crystal & symmetry & case & method & remark & result \\
\hline
CuAl$_{2}$ & #140 & Pt diffusing by the vacancy mechanism, begun from Pt on an Al site and an Al vacancy, lowest pair configuration with Pt relocated to an Cu site & RPBE on r²SCAN geometries & the same calculation in r2SCAN missed its lab check & E$_{a}$ for diffusion at constant c$_{v}$ 0.46 eV \\
Pd at the Σ13 (510)[001] STGB in fcc Cu & - & solute swapped for a Cu atom 1.9 Å from the plane of the boundary, one per 0.98 nm² of boundary area & DFT (r2SCAN) & this method missed its lab check & energy of the segregated solute minus that of the solute on a substitutional site in bulk Cu -0.08 eV \\
a P vacancy with added F near the interface of Al2O3 on In-terminated InP(001) & - & 2.0 Å into the InP from interface 1, the upper cation-terminated (001) face of InP against Al2O3 & DFT (r2SCAN) & one site in one model; includes a wider rearrangement of the stack; not checked against measurements & dissociation energy for release of a free F atom, defect charge q = -1 in both initial and final states 4.92 eV; energy cost of removing the bound F as a free atom with the Fermi energy at the valence band edge E$_{v}$ of InP 4.82 eV \\
NbAl$_{3}$ & #139 & interstitial S diffusion, along the axis of easiest diffusion, little anisotropy & PBEsol + harmonic transition-state theory on rescaled r²SCAN geometries and vibrations & not checked against measurements; most of the impurity would be trapped at vacancies, so a measured diffusivity would be lower; reaching this path from the most stable site may cost more & log10 of the diffusion coefficient in m²/s at 100 °C -21.1; log10 of the diffusion coefficient in m²/s at 400 °C -14.3; log10 of the diffusion coefficient in m²/s at 800 °C -11.0; activation energy for diffusion from the Arrhenius slope at 400 °C 1.15 eV; log₁₀[D₀/(m² s⁻¹)] at 400 °C -5.7 \\
a-InGaZnO$_{4}$ & - & Ga atom (bonded to 4 O; 2.96 Å from the defect) at an O vacancy with one H 3.5 Å away (charge -1; as H on metal; the missing O was bonded to 3 In and 1 Ga; the metals nearest to the vacant site are In at 1.6 Å, In at 1.8 Å, In at 2.2 Å, Zn at 3.5 Å and Ga at 3.6 Å) & HSE06 on r²SCAN geometries & such values missed their lab check; a learned potential made the glass; metals trap two of the electrons, and in HSE06 such forms are almost never as stable as charge +1 & ⁷¹Ga QCC (C_Q) 22.0 MHz \\
splitting of surface-bound N$_{2}$H$_{4}$ into 2 surface-bound NH$_{2}$ fragments on the (110) face of molybdenum already carrying 1.8 CH$_{2}$CHCHCH$_{2}$ per square nanometer & - & 1.12 nm² surface supercell & rev-vdW-DF2 & this method missed its lab check on clean surfaces' barriers; the layer has a lower arrangement that the search missed & E$_{a}$ from the adsorbed reactant 0.27 eV; transition-state energy relative to the separately adsorbed products 3.34 eV; transition-state energy relative to that on the clean surface, both referenced to the gas phase 0.32 eV \\
Si(110) with adsorbed H covering the rest of the surface & - & band of the symmetric C-H stretch of CH3 bonded to Ge (one mode per cell) at the reacting site before the step CH3* + H* → CH4(g) (at two bonded surface atoms (Ge-CH3 and Ge-H)), 1.3 nm² supercell & rev-vdW-DF2 & - & harmonic frequency 2952 cm-1 \\
amorphous Ga-Zn oxide (Ga:Zn = 2:1) & - & Ga atom (neighbours O at 1.90, 1.91, 1.94, 1.94 and 1.94 Å; nearest metal Ga at 2.88 Å; 2.41 Å from the defect) at interstitial H (charge +1; as a hydroxyl; nearest metals Zn at 2.3 Å, Ga at 2.4 Å, Ga at 2.9 Å, Zn at 3.0 Å and Ga at 3.1 Å) & r²SCAN ΔSCF & not checked against measurements; a learned potential made the glass; includes a lasting rearrangement of the glass; without the cell's charged background, about 0.2 eV higher per unit of positive charge & core-electron binding energy shift ΔCEBE of Ga 2p from the Ga mean in the defect-free film 0.09 eV \\
vapor-phase conversion of ReF$_{6}$ and SiCl$_{3}$ into ReF$_{5}$ and SiCl$_{3}$F by an abstraction mechanism & - & - & collision theory for hard spheres 5 Å across & not checked against measurements; no saddle was found, and the real rate may be far lower & upper limit to log₁₀ k at 100 °C (high-pressure limit, k in cm³ molecule⁻¹ s⁻¹) -9.6; upper limit to log₁₀ k at 200 °C (high-pressure limit, k in cm³ molecule⁻¹ s⁻¹) -9.6; upper limit to log₁₀ k at 300 °C (high-pressure limit, k in cm³ molecule⁻¹ s⁻¹) -9.5; upper limit to log₁₀ k at 400 °C (high-pressure limit, k in cm³ molecule⁻¹ s⁻¹) -9.5 \\
WO$_{3}$ (amorphous) & - & one He atom, bottleneck of one cell, d(center–nearest atom) = 3.44 Å in the unperturbed host, guest–host d$_{min}$ = 3.43 Å for He···O & transition-state theory on r²SCAN+rVV10 & not checked against measurements; a learned potential made the glass; its cells are open ones, with large voids; may be far too high, as there is hardly a barrier; the top is approximate, as no saddle converged; uncertain by an order of magnitude or more; a real film may be far more permeable & cell-specific log10 permeability (mol/(m s Pa), dilute gas, T = 25 °C) -11.7; cell-specific log10 permeability (mol/(m s Pa), dilute gas, T = 200 °C) -11.7; cell-specific log10 permeability (mol/(m s Pa), dilute gas, T = 400 °C) -11.6 \\
HfZrO$_{4}$ & #7 & complex of an O vacancy and Sc on the Hf site, ordered phase of the alloy, minimum-energy defect configuration at each q & DD-r²SCAN & not checked against measurements & E(+1/0) - E$_{VBM}$ 4.40 eV; d(E$_{T}$ − E$_{V}$)/dp, +1/0 level -5 meV/GPa; pressure coefficient of the depth of the (+1/0) charge transition level below the conduction band edge 19 meV/GPa \\
reaction Ti(CH3NCH2)(N(CH3)2)2(Cp)* → Ti(N(CH3)2)2(Cp)* + CH3NCH2* on Si-terminated TiSi(210) (axes b < c < a) & - & - & harmonic transition-state theory on rev-vdW-DF2 & this method missed its lab check on barriers; the barrier may be too low, as DFT didn't follow the whole path & log10(k$_{f}$/s⁻¹) at 200 °C 11.1; log10(k$_{f}$/s⁻¹) at 300 °C 11.4; log10(k$_{f}$/s⁻¹) at 400 °C 11.6; common logarithm of the rate constant of the back reaction in s⁻¹ per site, at 300 °C and unit coverages -0.4 \\